Computed values

[PBE0-D3(BJ)] gas-phase reaction TiF4 + H2S → TiF3(SH) + HF (remark: not checked against measurements): ΔH_rxn at 298 K = 78.4 kJ/mol, reaction entropy ΔS_r (298 K, 1 bar) = 17 J/(mol K)
[HSE] beta-Si3N4 (P63/m), P on N's site, charge +1, spin 1/2, on the N site with 3 Si at a mean 1.73 Å, about C3h symmetry, nucleus: N with 3 Si at 1.73 Å, 5.77 Å from the atom with the most spin, mean of 2 alike (remark: this charge is never the stable one): smallest-magnitude principal value of the ¹⁴N hyperfine tensor = 0.19 MHz, ¹⁴N HFC principal value A_ii (second largest in magnitude) = 0.19 MHz, principal ¹⁴N hyperfine coupling constant of largest magnitude = 1.19 MHz, core-polarization contribution to the ¹⁴N isotropic hyperfine coupling constant = -0.28 MHz
[HSE] wurtzite GaN co-doped with Zn (25% of cation sites) and Hf (25% of cation sites), stress-free, Ga24Zn12Hf12N48 SQS supercell, one configuration (remark: not checked against measurements): static relative permittivity ε_r normal to c at constant strain = 10.86, static relative permittivity ε_r along c at constant strain = 16.08
[rev-vdW-DF2] the reaction Ru(cyclo[CH2CHCHCHCHCH])(PhEt)* → Ru(PhEt)* + cyclo[CH2CHCHCHCHCH]* on Ru(0001), PhEt: ethylbenzene (remark: this method missed its lab check; the saddle has no imaginary mode on a rigid slab; the barrier may be far too high, as the path may not begin at the reactant's lowest pose; DFT didn't follow the whole path): activation barrier relative to the adsorbed reactant = 1.05 eV